Mg6Hg5 in #72 by r2SCAN, from the optical spectrum → Drude plasma energy ħω_p 5.48 eV
Ta3CAs in #63 by r2SCAN, from the optical spectrum → Drude plasma energy ħω_p 4.71 eV
CaIr2Si2 in #139, wavelength: 532, thickness: 10 by PBEsol, from the optical spectrum → Drude plasma energy ħω_p 4.50 eV
SrPd2Si2 in #129 by r2SCAN, from the optical spectrum → Drude plasma energy ħω_p 5.19 eV
dihafnium sulfide (Hf2S) in #194 by r2SCAN, from the optical spectrum → Drude plasma energy ħω_p 3.63 eV
HfSeI in #131 by r2SCAN+rVV10, from the optical spectrum → Drude plasma energy ħω_p 2.91 eV
Ga4Al6Sn in #139, wavelength: 633, thickness: 10 by PBE, from the optical spectrum → Drude plasma energy ħω_p 9.45 eV
LuIrSi in #62 by r2SCAN+rVV10, from the optical spectrum → Drude plasma energy ħω_p 2.48 eV
KMg2InP in #129 by r2SCAN+rVV10, from the optical spectrum → Drude plasma energy ħω_p 3.76 eV
YTeSe in #129 by r2SCAN, from the optical spectrum → Drude plasma energy ħω_p 5.33 eV
Ba5Ga5Sn in P-6m2 by r2SCAN, from the optical spectrum → Drude plasma energy ħω_p 2.44 eV
KCuP in #194 by r2SCAN+rVV10, from the optical spectrum → Drude plasma energy ħω_p 4.62 eV
SrPtSb in #187 by r2SCAN, from the optical spectrum → Drude plasma energy ħω_p 4.78 eV
Pt3Pb2Se2 in Pmmn by r2SCAN+rVV10, from the optical spectrum → Drude plasma energy ħω_p 2.85 eV
LiTiNi2 in Fm-3m, wavelength: 295, thickness: 10 by r2SCAN, from the optical spectrum → Drude plasma energy ħω_p 5.85 eV
AgCu2Se2 in #113 by r2SCAN, from the optical spectrum → Drude plasma energy ħω_p 2.26 eV
PaRu3C in Pm-3m by r2SCAN, from the optical spectrum → Drude plasma energy ħω_p 3.92 eV
SrPd2Ga2 in #139, wavelength: 633, thickness: 10 by PBEsol, from the optical spectrum → Drude plasma energy ħω_p 5.53 eV
ScZrPt2 in P-3m1, wavelength: 633, thickness: 10 by PBEsol, from the optical spectrum → Drude plasma energy ħω_p 3.13 eV
HfTiN2 in I41/amd by r2SCAN, from the optical spectrum → Drude plasma energy ħω_p 7.35 eV
SrSbSeIF in #129 by r2SCAN, from the optical spectrum → Drude plasma energy ħω_p 5.39 eV
SrAuCd in #62 by r2SCAN, from the optical spectrum → Drude plasma energy ħω_p 4.02 eV
Zr2NBr2 in #164, wavelength: 633, thickness: 10 by r2SCAN+rVV10, from the optical spectrum → Drude plasma energy ħω_p 3.90 eV
NaCu2S2 in Pnnm by r2SCAN+rVV10, from the optical spectrum → Drude plasma energy ħω_p 3.46 eV
La4Zn3As8 in #111, wavelength: 633, thickness: 10 by r2SCAN+rVV10, from the optical spectrum → Drude plasma energy ħω_p 4.52 eV
Nb4C2PCl2 in R3m, wavelength: 633, thickness: 10 by r2SCAN+rVV10, from the optical spectrum → Drude plasma energy ħω_p 4.01 eV
SrCd2Ge2 in I4/mmm by r2SCAN, from the optical spectrum → Drude plasma energy ħω_p 3.90 eV
RbYI3 in #194 by r2SCAN+rVV10, from the optical spectrum → Drude plasma energy ħω_p 2.08 eV
A15 Mo3Pt by r2SCAN, from the optical spectrum → Drude plasma energy ħω_p 4.79 eV
LiAgSb in #216 by r2SCAN, from the optical spectrum → Drude plasma energy ħω_p 6.13 eV
Ba2ZnH2 in #139 by r2SCAN+rVV10, from the optical spectrum → Drude plasma energy ħω_p 2.74 eV
BaMg2PdH8 in #164 by r2SCAN+rVV10, from the optical spectrum → Drude plasma energy ħω_p 2.87 eV